Within HSE, a missing O atom complexed with Al substituting for Si in zircon-type ZrSiO4 (charge +2, spin 1/2, about C1 symmetry, nucleus: Al with 4 O at 1.69 to 1.85 Å, part of the defect, 2.83 Å from the atom with the most spin) is found to have a quadrupole coupling eQVzz/h of ²⁷Al of -18.7 MHz, a field-gradient asymmetry η of 0.53 and a net spin on the atom (in its Voronoi cell) of -0.001 electrons. Interstitial N next to interstitial N in wurtzite AlN (space group P63mc) (charge +1, spin 1/2, about C1 symmetry, nucleus: Al with 4 N at 1.85 to 1.88 Å, 2.91 Å from the atom with the most spin) was studied in PBEsol on HSE06 geometries, where its quadrupole coupling eQVzz/h of ²⁷Al equals -4.11 MHz and its net spin on the atom (in its Voronoi cell) equals 0.011 electrons. Within DD-PBE0 on HSE06 geometries, Zn substituting for Al complexed with Hf substituting for Al in α-Al2O3 (space group R-3c) (charge +1, spin 1/2, about C1 symmetry, nucleus: Al with 6 O at 1.83 to 1.99 Å, 1.95 Å from the atom with the most spin) (remark: HSE06, which gave the structure, may spread the hole too far) is found to have a quadrupole coupling eQVzz/h of ²⁷Al of 3.09 MHz and a net spin on the atom (in its Voronoi cell) of -0.004 electrons. Y substituting for Hf complexed with Al substituting for Hf in monoclinic HfO2 (space group P2_1/c) (charge -1, spin 1/2, about C1 symmetry, nucleus: Al with 6 O at 1.85 to 2.16 Å, part of the defect, 1.88 Å from the atom with the most spin) was studied in r2SCAN on HSE06 geometries (remark: this charge is never the stable one), where its quadrupole coupling eQVzz/h of ²⁷Al equals -3.40 MHz and its net spin on the atom (in its Voronoi cell) equals -0.005 electrons. Al on Ga's site next to Mn on Ga's site in wurtzite GaN (space group P63mc) (charge +1, spin 3/2, about C1 symmetry, nucleus: Al with 4 N at 1.88 to 1.90 Å, part of the defect, 3.21 Å from the atom with the most spin) was studied in HSE (remark: the sign means little, as η is near 1), where its quadrupole coupling eQVzz/h of ²⁷Al equals -1.63 MHz and its field-gradient asymmetry η equals 0.98. Within PBEsol on HSE06 geometries, P substituting for Si complexed with Al substituting for Si in hafnon (HfSiO4) (charge -1, spin 1/2, about C1 symmetry, nucleus: Al with 4 O at 1.72 to 1.73 Å, part of the defect, 3.75 Å from the atom with the most spin) (remark: this charge is never the stable one) is found to have a quadrupole coupling eQVzz/h of ²⁷Al of -9.45 MHz and a net spin on the atom (in its Voronoi cell) of 0.000 electrons. Al substituting for In complexed with Al substituting for In in cubic In2O3 (charge +1, spin 1/2, on the In site with 6 O at a mean 2.18 Å and the In site with 6 O at a mean 2.19 Å, about C1 symmetry, nucleus: Al with 5 O at 1.84 to 1.95 Å, part of the defect, 2.85 Å from the atom with the most spin) was studied in r2SCAN on HSE06 geometries, where its quadrupole coupling eQVzz/h of ²⁷Al equals 6.00 MHz and its net spin on the atom (in its Voronoi cell) equals -0.002 electrons.